With ωB97X-D3(BJ), we obtain for the reactant complex of the gas-phase protolysis Ti(OH)2Br2 + H2O → Ti(OH)3Br + HBr (singlet) a r(H–Br) for the bond made in the reaction of 2.61 Å and a bond order (Mayer) of the H–Br bond formed on going from reactants to products of 0.04.